Within rev-vdW-DF2, S in P21/c is found to have a hole mass (harmonic mean over directions) of 1.144 m_e.
Within PBEsol+D3, Zn3STe2 in P3m1 (+1% strain along [1-100], no Poisson relaxation) is found to have a hole mass (harmonic mean over directions) of 0.257 m_e.
KAuSe2O8 in P-1 was studied in HSE (remark: doubtful), where its hole mass (harmonic mean over directions) equals 4.472 m_e.
Within r²SCAN, CdSbO2Cl in C2/m (remark: doubtful) is found to have a hole mass (harmonic mean over directions) of 1.833 m_e.
Pb3In4O9 in R32 was studied in LAK, where its hole mass (harmonic mean over directions) equals 1.708 m_e.
Within rVV10, HgInTeI in P3m1 (biaxially strained by +1.6% in the (0001) plane) is found to have a hole mass (harmonic mean over directions) of 0.246 m_e, an energy relative to the unstrained cell of 2.281 meV/atom and a mean in-plane stress, positive in tension of 0.579 GPa.
Within r²SCAN, Ba2AuO2Br in R-3m (remark: doubtful) is found to have a hole mass (harmonic mean over directions) of 4.527 m_e.
Pb3HgZnS5 in R3m was studied in GGA-PBEsol, where its hole mass (harmonic mean over directions) equals 0.367 m_e.
Within rVV10, NiTa2Cl12 in P-1 (-1.2% axial strain in the [100] direction) (remark: doubtful) is found to have a hole mass (harmonic mean over directions) of 3.648 m_e.
Within r²SCAN, InTaO4 in Cmcm (biaxially strained by -2.4% in the (001) plane, cell otherwise fixed) is found to have a hole mass (harmonic mean over directions) of 1.424 m_e, an energy relative to the unstrained cell of 11.19 meV/atom and a mean in-plane stress, positive in tension of -5.173 GPa.
K2CaCd2Te4 in C2/m was studied in r²SCAN, where its hole mass (harmonic mean over directions) equals 0.593 m_e.
Within r2SCAN+D4, C12H8N2O4 in P-1 (at 4 GPa) (remark: doubtful) is found to have a hole mass (harmonic mean over directions) of 4.367 m_e.